DFT results

When KBiO2 (C2/c) is calculated with r2SCAN meta-GGA, the net moment is 0.00 μB/atom.
When the (2 0 1) face of ordered Ba<sub>0.75</sub>Sr<sub>0.25</sub>Ag (No. 6) is calculated with r2SCAN meta-GGA, the surface energy is 0.45 J/m2.
When Ti<sub>3</sub>GeO<sub>8</sub> (No. 21) is calculated with HSE06 hybrid DFT, the calculated band gap is 4.05 eV.
When Zr7GeMo16O64 (C2/m) is calculated with rev-vdW-DF2, the net moment is 0.00 μB/atom.
When LiMn<sub>3</sub>O<sub>6</sub> (No. 141) is calculated with r2SCAN meta-GGA, the density is 4.36 g/cm³, the energy above competing phases is 29 meV/atom and the cohesive energy is 4.92 eV/atom.
We ran r2SCAN meta-GGA on the (0 0 1) face of Dy<sub>3</sub>Ni<sub>2</sub>B<sub>2</sub>N<sub>3</sub> (No. 139) (non-spin-polarized) and found that its surface energy is 1.24 J/m2.
When Fe<sub>5</sub>In<sub>2</sub>Si (No. 139) is calculated with r2SCAN meta-GGA, the volume is 14.0 Å³/atom.
We ran r2SCAN+rVV10 on the (2 0 3) face of Cu<sub>2</sub>ZnSnTe<sub>3</sub>Se (No. 1) and found that its surface energy is 0.54 J/m2.
We ran r2SCAN meta-GGA on ScIrO4 (P2/c) and found that its calculated band gap is 0.00 eV.
We ran r2SCAN meta-GGA on LiBa<sub>4</sub>Sb<sub>3</sub>O<sub>12</sub> (No. 229) and found that its volume is 14.0 Å³/atom.
We ran r2SCAN meta-GGA on BaYAgSe3 (Cmcm) and found that its shear modulus is 24 GPa and its Young's modulus is 62 GPa.
When Ga<sub>2</sub>Ti<sub>2</sub>O<sub>7</sub> (No. 14) is calculated with derived from a search for surface states (r2SCAN), the share of the crystal's semilocal gap that the face keeps is 84 %.
We ran r2SCAN+rVV10 on the (1 1 0) face of Sr<sub>8</sub>P<sub>5</sub>F (No. 82) and found that its surface energy is 0.68 J/m2.
When BaGd<sub>2</sub>ZnO<sub>5</sub> (No. 62) (ion: Cu, by: interstitial, directions: 1) is calculated with a search for hops corrected in HSE06 (with a learned potential, which alone relaxed some or all structures), the migration barrier for interstitial Cu along the easiest path, by HSE06 is 0.52 eV.
We ran r2SCAN+rVV10, for its lowest face on In<sub>3</sub>Te<sub>2</sub>Se<sub>2</sub> (No. 166) and found that its surface energy is 0.15 J/m² and its work function is 5.00 eV.
We ran r2SCAN meta-GGA on ordered Hf<sub>0.8</sub>Ti<sub>0.2</sub>N (No. 166) and found that its energy of formation is -1.91 eV/atom.